Simulation summary

[LAK on r²SCAN geometries] amorphous InGaZnO4 of low density (5.24 g/cm³), Zn atom (bonded to 3 O; to 4 O without the defect; 2.92 Å from the defect) at an O vacancy holding one H (charge +1; as H on metal; the missing O was bonded to 1 In and 2 Zn; nearest metals Zn at 1.8 Å, In at 2.2 Å, Zn at 2.9 Å, Ga at 3.1 Å and Ga at 3.2 Å) (remark: such values missed their lab check; a learned potential made the glass): quadrupole coupling C_Q of ⁶⁷Zn = 53.8 MHz